pristine β-Si3N4(10-10), surface N atom (bonded to 2 Si, and to Al of the adsorbate; level with the adsorbate-free surface's top heavy atom; one of 2 alike) beside reacted AlMe3 (split into CH3Al (on N) and 2 × CH3 (on Si)), adsorption density 0.76 nm⁻²; HSE06 ΔSCF on r2SCAN+rVV10 geometries (remark: its lab check passed, but had no case like this; other products may be lower); core-level N 1s binding energy (from the vacuum level of the adsorbate-free surface, calibrated to one measured line) 402.60 eV; core-level N 1s binding-energy shift (relative to the substrate's own line) -0.99 eV
bare amorphous Al2O3, N atom (bonded to 3 H, and to Al of the surface) of intact adsorbed NH3, coverage 0.90 per nm²; HSE06 ΔSCF on r2SCAN+rVV10 geometries (remark: one small patch, and a learned potential made the glass); core-level N 1s binding energy (from the vacuum level of the adsorbate-free surface, calibrated to one measured line) 407.77 eV
OH-terminated m-HfO2(001) (7.6 bridging OH nm⁻²), N atom (in C4H12HfN2; bonded to 2 C and Hf) of the adsorbed product of the step O-H* + O-Hf(NMe2)3* → (O)2Hf(NMe2)2* + HNMe2 (earlier: Hf(NMe2)4 binds at O-H and loses NMe2 as HNMe2), adsorption density 0.95 nm⁻²; r2SCAN ΔSCF on r2SCAN+rVV10 geometries (remark: its lab check passed, but had no case like this; the product may have lower forms); core-level N 1s binding energy (from the vacuum level of the adsorbate-free surface, calibrated to one measured line) 402.91 eV
θ-TaN(0001), with a full layer of NH in the places of the next N, surface N atom (bonded to 3 Ta, and to Mo of the adsorbate; 0.1 Å above the adsorbate-free surface's top heavy atom) beside the adsorbed product of the step N-H* + MoO2Cl2 → N-MoO2Cl* + HCl, coverage 1.12 per nm²; PBEsol ΔSCF on r2SCAN+rVV10 geometries (remark: its lab check passed, but had no case like this; an idealized termination; the program warned about the relaxation's electronic state; the slab is probably too thin, so it may be 0.4 eV off; the product may have lower forms); core-level N 1s binding energy (from the Fermi level, calibrated to one measured line) 396.90 eV; core-level N 1s binding-energy shift (relative to the substrate's own line) -1.32 eV
(111) facet of In2O3 in the bixbyite structure, hydroxylated to 3.4 bridging OH per nm², N atom (in C4H13N2Si; bonded to 2 C and Si, and to In of the surface) of the adsorbed product of the step O-H* + SiH(NMe2)3 → O-SiH(NMe2)2* + HNMe2, adsorption density 0.56 nm⁻²; r2SCAN ΔSCF on r2SCAN+rVV10 geometries (remark: its lab check passed, but had no case like this; the product may have lower forms); core-level N 1s binding energy (from the vacuum level of the adsorbate-free surface, calibrated to one measured line) 403.45 eV
pristine iridium (111) substrate, N atom (in C2H6N; bonded to 2 C, and to 2 Ir of the surface) of the adsorbed product of the step Ti(NMe2)3* → Ti(NMe2)2* + NMe2* (earlier: Ti(NMe2)4 dissociates at its bond to NMe2), adsorption density 0.98 nm⁻²; RPBE ΔSCF on r2SCAN+rVV10 geometries (remark: its lab check passed, but had no case like this; the product may have lower forms); core-level N 1s binding energy (from the Fermi level, calibrated to one measured line) 398.76 eV
TiN(001)/a-Al2O3/TiN(001) stack with 5.2 extra O atoms per nm², added N atom (bonded to 1 Ti at 1.77 Å and 2 Al at 1.83 to 1.92 Å; 1.9 Å into the amorphous Al2O3 from the electrode's outer plane) at N on O's site (1.9 Å into the amorphous Al2O3 from the electrode's outer plane) in a stack; PBEsol ΔSCF on r2SCAN geometries (remark: atoms' shifts narrowly missed their lab check; one small model of the interface; the stack has a lower, rebuilt form); core-level N 1s binding energy (from the Fermi level, calibrated to one measured line) 395.48 eV; core-level N 1s binding-energy shift (relative to the mean line inside the electrode without the defect) -2.02 eV; initial-state part of the N 1s shift (relative to the mean line inside the electrode without the defect) -2.45 eV; final-state (screening) part of the N 1s shift (relative to the mean line inside the electrode without the defect) 0.43 eV
α-cristobalite SiO2(101) with 4.9 single silanols per nm², N atom (in C6H18N3Zr; bonded to 2 C and Zr; one of 2 alike) of the adsorbed product of the step O-Zr(NEtMe)3* + NH3 → O-Zr(NH2)(NEtMe)2* + HNEtMe (earlier: Zr(NEtMe)4 binds at O-H and loses NEtMe as HNEtMe), coverage 0.61 per nm²; r2SCAN ΔSCF on r2SCAN+rVV10 geometries (remark: its lab check passed, but had no case like this; the product may have lower forms); core-level N 1s binding energy (from the vacuum level of the adsorbate-free surface, calibrated to one measured line) 402.85 eV
pristine copper (100) substrate, N atom (bonded to 5 Cu of the surface) of adsorbed atomic N, adsorption density 0.99 nm⁻²; r2SCAN ΔSCF on r2SCAN+rVV10 geometries; core-level N 1s binding energy (from the Fermi level, calibrated to one measured line) 396.31 eV
bare TiN(100), N atom (in C6H14N; bonded to 2 C, and to Ti of the surface) of the adsorbed product of the step SiH3* → SiH2* + H* (earlier: SiH3(NiPr2) dissociates at its bond to NiPr2), coverage 0.86 per nm²; PBEsol ΔSCF on r2SCAN+rVV10 geometries (remark: its lab check passed, but had no case like this; the product may have lower forms); core-level N 1s binding energy (from the Fermi level, calibrated to one measured line) 397.72 eV; core-level N 1s binding-energy shift (relative to the substrate's own line) 0.28 eV
clean AlN(10-10), N atom (in C9H24HfN3; bonded to 2 C and Hf, and to Al of the surface; one of 2 alike) of reacted Hf(NEtMe)4 (split into C9H24HfN3 (on Al and N) and C3H8N (on Al)), adsorption density 0.59 nm⁻²; PBEsol ΔSCF on r2SCAN+rVV10 geometries (remark: its lab check passed, but had no case like this; other products may be lower); core-level N 1s binding energy (from the vacuum level of the adsorbate-free surface, calibrated to one measured line) 403.70 eV; core-level N 1s binding-energy shift (relative to the substrate's own line) 2.35 eV
bare, unpassivated (001) surface of the C54 polymorph of TiSi2, N atom (bonded to 2 C and Zr, and to Ti of the surface; one of 3 alike) of intact adsorbed ZrCp(NMe2)3, adsorption density 0.64 nm⁻²; r2SCAN ΔSCF on r2SCAN+rVV10 geometries (remark: its lab check passed, but had no case like this; the thin slab distorts; the surface is metastable, as it has a lower form; at best metastable, as a reacted form is lower); core-level N 1s binding energy (from the Fermi level, calibrated to one measured line) 398.81 eV
amorphous HfO2 sandwiched between TiN(001) electrodes, N atom (bonded to 6 Ti at 2.08 to 2.11 Å; 3.0 Å from the defect's centre; 2.1 Å into the electrode from the electrode's other outer plane) at O on N's site (4.2 Å into the electrode from the electrode's outer plane) in a stack; LAK ΔSCF on r2SCAN geometries (remark: atoms' shifts narrowly missed their lab check; one small model of the interface; the stack has a lower, rebuilt form); core-level N 1s binding energy (from the Fermi level, calibrated to one measured line) 397.35 eV; core-level N 1s binding-energy shift (relative to the mean line inside the electrode without the defect) 0.29 eV
hydroxylated monoclinic ZrO2(-111), with 4.5 bridging OH per nm², N atom (bonded to 2 C and Zr, and to Zr of the surface; one of 2 alike) of intact adsorbed ZrCp(NMe2)3, coverage 0.75 per nm²; PBEsol ΔSCF on r2SCAN+rVV10 geometries (remark: its lab check passed, but had no case like this; partly dissociated, with a bond stretched by over 18%; a bond of the surface opens); core-level N 1s binding energy (from the vacuum level of the adsorbate-free surface, calibrated to one measured line) 402.66 eV
(100) surface of Si0.5Ge0.5 with each dimer capped by OH at silicon and H at germanium, the groups alternating sides along the row, N atom (bonded to 2 C and Hf, and to Si of the surface) of intact adsorbed Hf(NMe2)4, adsorption density 0.82 nm⁻²; r2SCAN ΔSCF on r2SCAN+rVV10 geometries (remark: its lab check passed, but had no case like this; one random arrangement of the alloy; at best metastable, as a reacted form is lower); core-level N 1s binding energy (from the vacuum level of the adsorbate-free surface, calibrated to one measured line) 403.49 eV